Na2Li2TaNb3O12 in R3 was studied in PBE0 (remark: doubtful: it includes the strain energy of another functional's geometry), where its formation energy referenced to the R3 phases of NaLiNb2O6 and NaLiTa2O6 equals 1.541 meV/atom.
NaLiTaNbO6 in R3 was studied in DFT (LDA) (remark: doubtful: it includes the strain energy of another functional's geometry), where its formation energy referenced to the R3 phases of NaLiNb2O6 and NaLiTa2O6 equals 0.512 meV/atom.